Computed values

At the PBEsol level, Nb substituting for Mo in MoP2 (space group Cmc21) (1 in 12) shows a DOS within ~0.4 eV of EF of 0.211 states/eV per atom.

At the PBEsol level, a (100) thin film of NbNiAs (~9 Å thick, outermost As replaced by Ge) shows a DOS within ~0.2 eV of EF of 0.583 states/eV per atom.

According to HSE06, the (0001) facet of Fe3Ni (space group R-3m, rhombohedral) (film 4.0 angstroms in thickness) has a net magnetic moment μ of 2.50 μ_B/atom.

According to r²SCAN, the (1 0 0) facet of Ti4CO5 (space group C2/m, monoclinic) (film 12.2 angstroms in thickness) has an electron work function of 3.28 eV.